Computed values

When Y2NbIr4Si3 [P-4m2] is calculated with HISS, the density of states within about 0.4 eV of the Fermi level is 0.425 states/eV per atom. We ran r2SCAN meta-GGA on monoclinic NbSn2Te2S2Se2 [Cm, No. 8] and found that its density of states within about 0.4 eV of the Fermi level is 0.294 states/eV per atom. We ran HSE06+D3(BJ) on indium substituting for molybdenum (next to 3 S and 3 Se) in triclinic ordered MoVS2.5Se1.5 [P1, No. 1] (1 of 4 replaced) (remark: doubtful: the cells may be in different spin or electronic states, so their differences needn't come from the stated change) and found that its density of states within about 0.4 eV of the Fermi level is 0.193 states/eV per atom. We ran mBEEF on Y substituting for La (12-fold site) in La2Zn2Al3 [Cmcm] (12.5% Y) and found that its density of states within about 0.4 eV of the Fermi level is 0.492 states/eV per atom. When a neutral germanium vacancy (site 3 of 7) in orthorhombic SnGe11 [Pmm2, No. 25] (24-atom simulation cell) is calculated with DFT (PBEsol), the density of states within about 0.4 eV of the Fermi level is 0.220 states/eV per atom. When a neutral interstitial carbon atom in trigonal TaRhP [P31m, No. 157] (27-atom simulation cell) is calculated with DFT (PBEsol) (remark: doubtful: the average over energy may be far from the value at the Fermi level itself, and can even change the other way), the density of states within about 0.4 eV of the Fermi level is 0.450 states/eV per atom. When mercury substituting for zinc in tetragonal VNi2Zn [P4/mmm, No. 123] (1 of 8 replaced) is calculated with DFT (PBEsol), the density of states within about 0.4 eV of the Fermi level is 0.727 states/eV per atom. When a neutral Y vacancy (next to 2 Pt and 14 Zn) in Y3Pt2Zn9 [C2/m] (28-atom cell) is calculated with HSE06 hybrid DFT, the density of states within about 0.4 eV of the Fermi level is 0.374 states/eV per atom. We ran vdW-DF3-opt2 on a neutral Bi vacancy in Bi2AsSe [R-3m] (28-atom cell) and found that its density of states within about 0.4 eV of the Fermi level is 0.432 states/eV per atom. We ran r2SCAN+SOC on silicon substituting for carbon (site 2 of 2) in trigonal Nb4WC2N3 [P3m1, No. 156] (doped with 12.5% silicon) and found that its density of states within about 0.4 eV of the Fermi level is 0.347 states/eV per atom. We ran optPBE-vdW on Y4Co2Ni6SiGe7 [I-42m] and found that its density of states within about 0.4 eV of the Fermi level is 0.548 states/eV per atom, its spin polarisation near the Fermi level is -0.57 % and its largest spin moment on one atom is 0.706 μB. We ran r2SCAN meta-GGA on tetragonal Mn2IrCo2AuAl2 [P-4m2, No. 115] and found that its density of states within about 0.4 eV of the Fermi level is 0.272 states/eV per atom, its spin polarisation near the Fermi level is 57.63 % and its largest spin moment on one atom is 3.621 μB. We ran DFT-LDA on rhombohedral Ca3Ir2Ga [R-3c, No. 167] and found that its density of states within about 0.4 eV of the Fermi level is 0.495 states/eV per atom. We ran r2SCAN meta-GGA on calcium substituting for barium (site 1 of 2) in rhombohedral Ba4La3YTe8 [R-3m, No. 166] (1 of 8 replaced) and found that its density of states within about 0.4 eV of the Fermi level is 0.525 states/eV per atom. We ran GAM on monoclinic IrCo3Ni [Cm, No. 8] and found that its density of states within about 0.4 eV of the Fermi level is 1.221 states/eV per atom, its spin polarisation near the Fermi level is -64.08 % and its largest spin moment on one atom is 1.953 μB. We ran OFR2 on a neutral palladium vacancy (next to 8 Pd, 2 W and 2 Zn) in tetragonal WPd6Zn [P4/mmm, No. 123] (32-atom simulation cell) and found that its density of states within about 0.4 eV of the Fermi level is 0.503 states/eV per atom. When lead substituting for indium (site 1 of 2) in tetragonal Sc12CuIn3 [P4/mmm, No. 123] (1 of 6 replaced) is calculated with r2SCAN meta-GGA, the density of states within about 0.4 eV of the Fermi level is 0.915 states/eV per atom, the net spin moment of the cell is 12.47 μB and the largest spin moment on one atom is 0.646 μB. We ran HSE06 hybrid DFT on the neutral nitrogen self-interstitial in rhombohedral Hf2InN [R3m, No. 160] (28-atom simulation cell) and found that its density of states within about 0.4 eV of the Fermi level is 0.309 states/eV per atom. When Cs substituting for K (8-fold site) in K3ZnF6 [I4/m] (1 in 9) is calculated with r2SCAN meta-GGA, the density of states within about 0.4 eV of the Fermi level is 0.574 states/eV per atom. When Y2Pd2Ga3 [C2/m] is calculated with rSCAN, the density of states within about 0.4 eV of the Fermi level is 0.547 states/eV per atom. When a neutral bismuth vacancy in hexagonal Sc6RuBi2 [P-62m, No. 189] (27-atom simulation cell) is calculated with r2SCAN+SOC, the density of states within about 0.4 eV of the Fermi level is 0.957 states/eV per atom. When a neutral interstitial nitrogen atom in tI32-BaGe3 (32-atom simulation cell) is calculated with SG4 (remark: doubtful), the density of states within about 0.4 eV of the Fermi level is 0.364 states/eV per atom. When copper substituting for nickel (next to 6 Ni and 6 Pt) in orthorhombic NiPt [Pmc2_1, No. 26] (1 of 12 replaced) is calculated with DFT (PBEsol), the density of states within about 0.4 eV of the Fermi level is 1.483 states/eV per atom, the spin polarisation near the Fermi level is -34.57 %, the net spin moment of the cell is 9.357 μB and the largest spin moment on one atom is 0.663 μB. We ran HSE06 hybrid DFT on a neutral carbon vacancy (next to 1 Si) in monoclinic GeSiCSn [Pm, No. 6] (32-atom simulation cell) and found that its density of states within about 0.4 eV of the Fermi level is 0.125 states/eV per atom. When orthorhombic Ti12InSn3 [Pmmm, No. 47] is calculated with WC, the density of states within about 0.4 eV of the Fermi level is 1.525 states/eV per atom. We ran HSE06 hybrid DFT on germanium substituting for aluminum (next to 6 Al, 4 Co, 2 Ni and 2 Ru) in orthorhombic Ru2Co3NiAl6 [Pmmm, No. 47] (1 of 12 replaced) and found that its density of states within about 0.4 eV of the Fermi level is 0.205 states/eV per atom. We ran HSE06 hybrid DFT on gold substituting for palladium (4-fold site) in orthorhombic Y2Pd3RhGe4 [C222, No. 21] (1 of 9 replaced) and found that its density of states within about 0.4 eV of the Fermi level is 0.381 states/eV per atom. We ran r2SCAN meta-GGA on a neutral rhodium vacancy in tetragonal SrRh2SiGe [I4mm, No. 107] (25-atom simulation cell) and found that its density of states within about 0.4 eV of the Fermi level is 0.333 states/eV per atom. When Y2Sn3Sb [I41/amd] is calculated with OFR2, the density of states within about 0.4 eV of the Fermi level is 0.373 states/eV per atom. When neutral antisite nickel on the zirconium sublattice in monoclinic ZrNi3Ge2Si2 [Pm, No. 6] (32-atom simulation cell) is calculated with r2SCAN meta-GGA, the density of states within about 0.4 eV of the Fermi level is 0.476 states/eV per atom. When lead substituting for calcium (6-fold site) in hexagonal Ca5Ir3O12 [P-62m, No. 189] (1 of 10 replaced) is calculated with r2SCAN meta-GGA, the density of states within about 0.4 eV of the Fermi level is 0.468 states/eV per atom. When a neutral iridium vacancy (site 3 of 3) in tetragonal Ca2Ir4ZnGe3 [P-4m2, No. 115] (30-atom simulation cell) is calculated with BEEF-vdW, the density of states within about 0.4 eV of the Fermi level is 0.391 states/eV per atom.